Computed values

Crystal & Space group & System & Method & Energy relative to the Pnma structure [meV/atom] \\
\hline
rutile O2Sn & - & - & DFT-PBEsol & -132.6 \\
PW & P6_3/mmc, no. 194 & initialized in the wurtzite phase & PET-OMAD-S (machine-learned potential) & 657.4 \\